Calculated properties

| Crystal | Space group | Case | Method | Remark | Result |
|---|---|---|---|---|---|
| Mo2Ru3Ni | P-6m2 | (11-20) facet, 6.8 Å thin film | hybrid DFT (HSE06) | doubtful: it includes the strain energy of another functional's geometry | surface formation energy 2.6 J m⁻² |
| Sn5Ge8C | Cm | neutral germanium on the tin site (site 1 of 5), 42-atom supercell, referenced to the pure elements | DFT-LDA | doubtful: it includes the strain energy of another functional's geometry | E_f 0.9 eV |